DFT results

With HSE06 + transition-state theory with a kT/h prefactor, we obtain for a regular Si-Si bond near the SiO2/strained-Si0.75Ge0.25(001) interface (lattice-matched in plane to Si) (1.6 Å into the Si0.75Ge0.25 from interface 1, total charge +1, reaction: Si-H-Si → Si-Si + H on a nearby anion) (remark: one path at one site in one model; the products have a lower arrangement; not checked against measurements) a log10 of the zero-point-corrected reverse rate per second (at 125 °C) of 3.9 and a log10 of the zero-point-corrected reverse rate per second (at 400 °C) of 7.8.